Simulation summary

Formula & System & Method & Remark & Mean Si-H nearest-neighbour distance for bonds between added atoms and the substrate [Å] & Mean Ti-H nearest-neighbour distance for bonds between added atoms and the substrate [Å] \\
\hline
C54 TiSi2(001) with 8.3 H atoms per nm², deposited at random and annealed & mean of 2 samples, 157 Å² surface cell, with a the shortest axis and c the longest & r²SCAN & the bare face reconstructs in this cell & 1.62 & 1.90 \\